Computed values

Formula; Symmetry; System; Method; Remark; Total magnetic moment per atom [μ_B/atom]
Ti3Co3RuAl; C2221; -; DFT (LDA); doubtful: the smearing may have much effect on the result; 0.0
Mn8Co10NiPd; No. 139; at 2.5 GPa; DFT-r2SCAN; -; 1.9
HfTiCu3; No. 99; -; DFT-r2SCAN; -; 0.1
Fe2Co5; No. 166; -; r2SCAN+rVV10; -; 2.1
Y2Co8SiGe; No. 71; -; DFT-r2SCAN; -; 1.0
Fe7Al2; No. 164; -; OFR2; -; 1.7
CoPt7; No. 225; -1% biaxial strain in the (001) plane; DFT-PBEsol; doubtful; 0.5
MnPd2Au; Fm-3m; -; DFT-PBEsol; -; 1.1